[DFT (r2SCAN)] MoTa₃Zr₂ in R-3m: reflectance at 450 nm = 61 %, reflectance at 550 nm = 60 %, reflectance at 633 nm = 58 %, reflectance at 650 nm = 58 %
[DFT (r2SCAN)] K₂S₂O₆ (potassium dithionate) in P321: K 3p orbital occupancy per atom = 6.0, VBM-referenced center of mass of the occupied K 3p partial DOS = -10.82 eV, S 3p orbital occupancy per atom = 1.8, VBM-referenced center of mass of the occupied S 3p partial DOS = -6.24 eV, O 2p orbital occupancy per atom = 4.9, VBM-referenced center of mass of the occupied O 2p partial DOS = -2.66 eV
[DFT (r2SCAN)] HgCu₂GeSeS₃ in Cm: first-order pressure coefficient of the electronic gap = 35.5 meV/GPa, calculated volumetric deformation potential of the energy gap = -2.58 eV, calculated volume deformation potential of the minimum direct band gap = -2.35 eV, bulk modulus = 72.6 GPa
[DFT (r2SCAN)] MnCa₂As₂ in Cmc2₁: electron m* (∥ a) = 0.29 m0, electron effective mass along [010] = 1.1 m0, electron effective mass along the c axis = 1.1 m0
[DFT (r2SCAN)] Zn₂RuSc₃ in Cmmm: maximum ρλ over the transport axes = 31.2 ×10⁻¹⁶ Ω m²
[DFT (r2SCAN)] GaHf₅Sb₃ in P6₃/mcm: Hf 5d orbital occupancy per atom = 3.3, hafnium 5d band centre (filled states only, Fermi level at zero) = -2.58 eV, Ga 4s orbital occupancy per atom = 1.1, gallium 4s band centre (filled states only, Fermi level at zero) = -7.17 eV, Ga 4p orbital occupancy per atom = 2.3, gallium 4p band centre (filled states only, Fermi level at zero) = -3.17 eV
[DFT (r2SCAN)] Hf2AuZn6 in P-3m1: imaginary dielectric function ε_2 (interband only) at 0.5 eV = 81, imaginary dielectric function ε_2 (interband only) at 0.75 eV = 62, imaginary dielectric function ε_2 (interband only) at 1 eV = 37, imaginary dielectric function ε_2 (interband only) at 1.25 eV = 32, imaginary dielectric function ε_2 (interband only) at 1.5 eV = 24, imaginary dielectric function ε_2 (interband only) at 2 eV = 17
[r2SCAN+rVV10] NpAuNaSe₃ in Cmcm: electric field gradient V_zz at Na = 0.21 ×10²¹ V/m², η_Q(Na) = 0.86, magnitude of e²qQ/h at the Na site = 0.531 MHz, highest nuclear quadrupole resonance frequency of sodium = 0.297 MHz
[DFT (r2SCAN)] Gd3Mg3Hg2Zn in P-62m: net magnetic moment μ = 0.00 μ_B/atom
[DFT (r2SCAN)] Zn₄CoBa₂ in I4/mmm: nearest-neighbour bond length d(Co–Zn) = 2.26 Å, nearest-neighbour bond length d(Ba–Zn) = 3.37 Å
[r2SCAN+U] CoTl₂LiF₆ in Immm: formation energy = -2.31 eV/atom
[DFT (r2SCAN)] CaMg2In in F-43m: formation energy = -0.26 eV/atom
[DFT (r2SCAN)] palladseite (Pd₁₇Se₁₅): unscreened Drude plasma frequency ħω_p = 1.49 eV, absorptance averaged over the solar spectrum in the opaque limit = 51 %, visible light transmission (VLT) through a 10 nm film = 29 %, avg. Im ε_inter for λ from 800 to 2500 nm = 27
[DFT (r2SCAN)] GaIr₂LaSi in I4mm: bulk modulus B_0 = 142 GPa
[DFT (r2SCAN)] PtPd₅Ba₈ in I-4: atomic volume = 33.5 Å³ per atom
[r2SCAN+rVV10] AcEuS₂ in P4/mmm: nearest-neighbour bond length d(Ac–S) = 2.99 Å, nearest-neighbour bond length d(Eu–S) = 2.99 Å
[r2SCAN+U] V2O3 in P1: DOS effective mass m_d* of the conduction band = 11 m0, effective density of states in the conduction band at 300 K = 8.5e+20 cm^-3, energy separation to the next conduction band of the same spin = 0.02 eV, hole eff. mass = 17 m0, m*_DOS,h = 13 m0, valence band effective density of states N_v at 300 K = 1.2e+21 cm^-3
[r2SCAN+rVV10] CsNaS in P4/nmm: Cs 5p orbital occupancy per atom = 5.9, VBM-referenced center of mass of the occupied Cs 5p partial DOS = -8.25 eV, S 3p orbital occupancy per atom = 5.4, VBM-referenced center of mass of the occupied S 3p partial DOS = -0.57 eV
[DFT (r2SCAN)] AgYSi₂ in Cmcm: Y 4d orbital occupancy per atom = 2.3, yttrium 4d band centre (filled states only, Fermi level at zero) = -2.85 eV, Ag 4d orbital occupancy per atom = 9.7, silver 4d band centre (filled states only, Fermi level at zero) = -5.99 eV, Si 3p orbital occupancy per atom = 3.1, silicon 3p band centre (filled states only, Fermi level at zero) = -4.09 eV
[DFT (r2SCAN)] Mg6PtAg5 in Cmmm: imaginary dielectric function ε_2 (interband only) at 3 eV = 4.5, imaginary dielectric function ε_2 (interband only) at 5 eV = 3.1
[DFT (r2SCAN)] Al₂GaN₃ in Cm: DOS effective mass m_d* of the conduction band = 0.28 m0, effective density of states in the conduction band at 300 K = 3.6e+18 cm^-3, ΔE to next CB = 1.73 eV, hole eff. mass = 2.0 m0, m*_DOS,h = 3.0 m0, valence band effective density of states N_v at 300 K = 1.3e+20 cm^-3
[r2SCAN+rVV10 shifted to the HSE06 gap] Bi₂TmCs₃Se₆ in C2/m: refractive index n for 589 nm light polarised normal to (001) = 2.79, refractive index at 589 nm for light polarized along b = 3.15, n_a(589 nm) = 3.15
[DFT (r2SCAN)] InCuZr in P-62m: formation energy = -0.32 eV/atom
[DFT (r2SCAN)] MgRhIr2 in Imm2: imaginary dielectric function ε_2 (interband only) at 0.5 eV = 65, imaginary dielectric function ε_2 (interband only) at 0.75 eV = 70, imaginary dielectric function ε_2 (interband only) at 1 eV = 51, imaginary dielectric function ε_2 (interband only) at 1.25 eV = 44, imaginary dielectric function ε_2 (interband only) at 1.5 eV = 43, imaginary dielectric function ε_2 (interband only) at 2 eV = 33